Simulation summary

acetic acid adsorbed on α-quartz SiO2(0001) with 9.7 geminal silanols per nm², molecular adsorbate, areal density 0.70 nm⁻² by ωB97M-V//r2SCAN+rVV10 (remark: the same calculation in r2SCAN+rVV10 missed its lab check) → adsorption energy (negative if bound) -0.67 eV